crystal & space group & method & result \\
\hline
trigonal Mo$_{2}$Ag$_{6}$O$_{7}$ClF$_{3}$ & P3m1 & DFT (r2SCAN) & mean Bader basin volume (Ag) 18.8 Å³; mean Bader basin volume (Mo) 9.7 Å³; mean Bader basin volume (O) 13.2 Å³; mean Bader basin volume (Cl) 21.0 Å³; mean Bader basin volume (F) 12.5 Å³ \\
C14 Os$_{2}$Y & - & DFT (r2SCAN) & mean Bader basin volume (Y) 13.7 Å³; mean Bader basin volume (Os) 20.0 Å³ \\
Ba2Pd3As2 & P21/c & r2SCAN+rVV10 & mean Bader basin volume (Ba) 28.0 Å³; mean Bader basin volume (Pd) 24.3 Å³; mean Bader basin volume (As) 23.2 Å³ \\
rhombohedral InBi$_{3}$Se$_{6}$ & R3m & r2SCAN+rVV10 & mean Bader basin volume (Bi) 23.9 Å³; mean Bader basin volume (In) 18.0 Å³; mean Bader basin volume (Se) 31.9 Å³ \\
orthorhombic Au$_{3}$Pt$_{5}$ & Pmmm & DFT (r2SCAN) & mean Bader basin volume (Pt) 16.1 Å³; mean Bader basin volume (Au) 16.0 Å³ \\
trigonal Mn$_{2}$CuCsI$_{8}$ & P$\bar{3}$ & r2SCAN+U+rVV10 & mean Bader basin volume (Cs) 39.6 Å³; mean Bader basin volume (Cu) 12.9 Å³; mean Bader basin volume (Mn) 16.1 Å³; mean Bader basin volume (I) 44.8 Å³ \\
hexagonal AlMnNd$_{3}$S$_{7}$ & P6$_{3}$ & DFT (r2SCAN) & mean Bader basin volume (Nd) 18.9 Å³; mean Bader basin volume (Mn) 10.9 Å³; mean Bader basin volume (Al) 4.9 Å³; mean Bader basin volume (S) 27.7 Å³ \\
rhombohedral AlCoBi$_{2}$O$_{6}$ & R3 & r2SCAN+U & mean Bader basin volume (Bi) 16.3 Å³; mean Bader basin volume (Al) 3.2 Å³; mean Bader basin volume (Co) 7.2 Å³; mean Bader basin volume (O) 11.3 Å³ \\